DFT results

r²SCAN predicts that Ba<sub>2</sub>P<sub>2</sub>TeO<sub>9</sub> [P-1] has an elastic stiffness C45 of -3.6 GPa, an elastic stiffness C46 of 6.4 GPa and an elastic stiffness C56 of -1.5 GPa.
r²SCAN+rVV10 predicts that Y5SnBi4 [I4/m] has a reflection dip wavelength λ<sub>dip</sub> of 580 nm and a reflectance R(λ<sub>dip</sub>) of 34 %.